Computed values

r²SCAN+rVV10 predicts that antipolar orthorhombic (Pbca) ZrO2 with In on 12.5% of the cation sites and Nb on 12.5% of the cation sites (stress-free, one quasi-random Zr24In4Nb4O64 cell) has an effective CN of In of 6.8, a mean bond distance of In to its bonded neighbours of 2.205 Å, an effective CN of Zr of 6.8, a mean bond distance of Zr to its bonded neighbours of 2.147 Å, an effective CN of Nb of 6.6 and a mean bond distance of Nb to its bonded neighbours of 2.047 Å. ωB97M-V/SMD//B3LYP-D4 with no outer waters predicts that the aqueous conversion of [Mn(OH)2(H2O)4]⁺ (octahedral, quintet) to [Mn(OH)2(H2O)3]⁺ (square pyramidal, quintet) (equation balanced using liquid H2O) (remark: not checked against measurements) has a standard Gibbs energy change at 25 °C of 8.3 kJ mol⁻¹. RPBE//rev-vdW-DF2 gives CH3CH(CH2)NCHCNC(CH2)CH2/Ni(111) (remark: the same calculation in rev-vdW-DF2 missed its lab check) a formation energy w.r.t. CH4(g) + NH3(g) + H2(g) of 12.15 eV. rev-vdW-DF2 predicts that solid Al2(tmeda)(Me)6 (molecular crystal, space group P21/c, 2 formula units per primitive cell) (remark: this method missed its lab check on differences between like compounds) has a ZPE correction to the sublimation energy of -6.0 kJ mol⁻¹.